## pristine platinum (111) surface, one impact of a neutral 6.8 eV Xe atom, target at 0 K, bombarded at 45° to the normal, line of incidence 1.72 and 1.99 Å from two Pt atoms in the top surface plane, depth zero at the highest host atom, negative on the vacuum side
r2SCAN molecular dynamics results
remark: one trajectory, not a mean
projectile's kinetic energy 135.2 fs into the simulation: 4.01 eV
projectile's kinetic energy 187.8 fs into the simulation: 4.46 eV
projectile's kinetic energy 237.7 fs into the simulation: 4.69 eV
projectile's kinetic energy 287.2 fs into the simulation: 4.69 eV
projectile's kinetic energy 336.8 fs into the simulation: 4.65 eV

## amorphous SiO2 with 1.4 free OH per nm², one impact of a neutral 25 eV Ar atom, incident along the normal, aimed at a point 0.1 Å from the middle of the widest gap between the top atoms, on a line that passes 0.78 Å from O 3.4 Å below the top and 1.48 Å from Si 3.7 Å below the top, slab at 0 K, at the moment of the greatest force on the projectile
r2SCAN molecular dynamics results
remark: the total energy wasn't well conserved; one trajectory, not a mean; a learned potential made the glass
instantaneous projectile kinetic energy: 13.55 eV

## graphite (0001), one impact of a neutral 42 eV Ar atom, normally incident on a substrate at 0 K, aimed 0.1 Å off the center of the widest hollow among the outermost atoms, along a line 1.32 and 1.36 Å from two top-layer carbon atoms, depths from the outermost substrate atom, negative on the vacuum side
r2SCAN molecular dynamics results
remark: the total energy wasn't well conserved; one trajectory, not a mean
projectile's kinetic energy 0.9 fs into the simulation: 42.01 eV
projectile's kinetic energy 5.5 fs into the simulation: 41.53 eV
projectile's kinetic energy 10.1 fs into the simulation: 38.08 eV
projectile's kinetic energy 15.2 fs into the simulation: 24.93 eV
projectile's kinetic energy 17.7 fs into the simulation: 16.68 eV
projectile's kinetic energy 24.9 fs into the simulation: 2.71 eV

## pristine tungsten (100) surface, one impact of a neutral 15 eV He atom, normal incidence, impact parameters 1.27 Å to top-layer W and 1.01 Å to W at depth 1.5 Å, slab at 0 K, depth measured from the topmost host atom, positive inward
r2SCAN molecular dynamics results
remark: one trajectory, not a mean
projectile's kinetic energy 17.3 fs into the simulation: 1.33 eV
projectile's kinetic energy 23.8 fs into the simulation: 11.66 eV
projectile's kinetic energy 29.1 fs into the simulation: 13.47 eV
projectile's kinetic energy 31.6 fs into the simulation: 13.71 eV
projectile's kinetic energy 36.7 fs into the simulation: 13.80 eV